At the r2SCAN+U level, Ba7Ca2Mn5O20 (C2) shows a volume of 14.8 A^3/atom.
At the AMSET (on r2SCAN's bands) level, Sn₂MgO₅ (C2/c, No. 15) shows a photodiode electron mobility μn of 181.3 cm²/(V s) and a hole mobility in the photodiode of 2.8 cm²/(V s).
According to r2SCAN+U with the gap of VASP's G0W0 from r2SCAN, with independent particles, TiGeVO₆ (P4₂nm, No. 102) (gap: G0W0, wavelength: 193, period: 100, width: 30, height: 150) has a refractive index n of the film at 193 nm of 2.24 and an imaginary part of the film's refractive index at 193 nm of 1.07.
According to r²SCAN, stannite ZnCu₂GeSe₄ (remark: without scattering by electrons) has a κL along a at 300 K (BTE, r2SCAN) of 7.33 W/(m·K), a lattice contribution to the thermal conductivity along b at 300 K (Boltzmann transport, r2SCAN meta-GGA) of 7.33 W/(m·K), a lattice thermal conductivity along the c axis at 300 K (BTE, r2SCAN) of 6.36 W/(m·K), a Tr(κL)/3 of the isotopically pure material at 300 K (BTE, r2SCAN functional) of 7.10 W/(m·K) and a r2SCAN Boltzmann-transport lattice thermal conductivity κl along the best-conducting direction at 300 K of 7.33 W/(m·K). Experimentally, ZnCu2GeSe4 (phase not stated) has a thermal conductivity of 3.21 W/(m K) (300 K).
At the Boltzmann equation in r2SCAN+rVV10 level, SrAs (P6̄2m, No. 189) shows a wave-like tunneling fraction of the lattice thermal conductivity at 300 K from the Boltzmann transport equation with r2SCAN of 4.71 %, a κL,max/κL,min at 300 K (r2SCAN, BTE) of 1.02, a smallest principal value of the lattice thermal conductivity tensor at 300 K from the Boltzmann transport equation with r²SCAN of 4.42 W/(m·K), a mean relative spectral width of the phonon modes at 300 K from Boltzmann transport theory at the r²SCAN level of 1.26 %, a Tr(κL)/3 at 300 K from DFT (r2SCAN) and the Boltzmann transport equation of 4.45 W/(m·K) and an orientationally averaged lattice contribution to the thermal conductivity for a crystallite size of 50 nm at 300 K (vdW-corrected r2SCAN) of 2.7 W/(m·K).
At the r²SCAN level, TiOs₂Si (Fm3̄m, No. 225) shows a magnetic moment of 0.00 μB/atom.
At the r²SCAN level, Pb₂In₅Ca (P4/mmm, No. 123) shows a volume of 27.5 A^3/atom.
According to r²SCAN, the (101̄1) BiPd surface (P6₃/mmc, No. 194) has a work function Φ of 4.40 eV.